[GGA-PBEsol] TiCoNi2Al2 (space group Cmmm): volume = 12.0 Å³/atom
[PET-OMat-S (machine-learned potential)] Co4Ni (space group Immm): volume = 10.8 Å³/atom
[r2SCAN+SOC] V9Ir (space group C2/m): volume = 13.2 Å³/atom
[EAM (force field)] Pt2PdNi6 (space group P42/mnm): volume = 11.9 Å³/atom
[r²SCAN] Pr2BiO2 (space group I4/mmm): volume = 22.4 Å³/atom
[PET-OMat-S (machine-learned potential)] InAlS3 (space group R3c): volume = 19.9 Å³/atom
[GGA-PBEsol] Sc4Ru2ZnGa (space group R-3m): volume = 16.9 Å³/atom
[r²SCAN] Zr4N3 (space group Cmmm): volume = 13.8 Å³/atom
[r²SCAN] ScZr4In5 (space group P4/mmm): volume = 22.0 Å³/atom
[PET-MAD-S 1.6 (machine-learned potential)] La3InGa (space group Fmmm): volume = 29.8 Å³/atom
[PET-OMat-S (machine-learned potential)] Mn3Fe6Co2Ni4 (space group P-1): volume = 10.8 Å³/atom
[GGA-PBEsol] TaMoO4 (space group I41md): volume = 11.3 Å³/atom